First-principles data

PBE0 predicts that CdGePSb in P1, no. 1 (P1 ordered phase, 58% dissimilar pairs) (remark: doubtful: it includes the strain energy of another functional's geometry) has an energy relative to the I212121 order of -8.937 meV/atom.
GGA-PBEsol gives MgSnCSe in Aem2, no. 39 an energy relative to the I212121 order of 47.63 meV/atom.
B1WC gives AgGaSO in P1, no. 1 (P1 ordered phase, 55% dissimilar pairs) (remark: doubtful: it includes the strain energy of another functional's geometry) an energy relative to the I212121 order of 2.200 meV/atom.
LDA predicts that KAlSeTe in P222₁, no. 17 (remark: doubtful: it includes the strain energy of another functional's geometry) has an energy relative to the I212121 order of -5.264 meV/atom.
LDA gives MgSiAsP in Cc (P1 order with 67% unlike pairs) (remark: doubtful: it includes the strain energy of another functional's geometry) an energy relative to the I212121 order of -2.523 meV/atom.
HSE predicts that CdSnAsP in C2 (C2 order with 67% unlike pairs) (remark: doubtful: it includes the strain energy of another functional's geometry) has an energy relative to the I212121 order of 0.003 meV/atom.
MS2 predicts that CuAlSTe in Ama2, no. 40 (remark: doubtful: it includes the strain energy of another functional's geometry) has an energy relative to the I212121 order of 41.94 meV/atom.
GGA-PBEsol gives AgAlSTe in Cc (P1 order with 67% unlike pairs) an energy relative to the I212121 order of -12.09 meV/atom.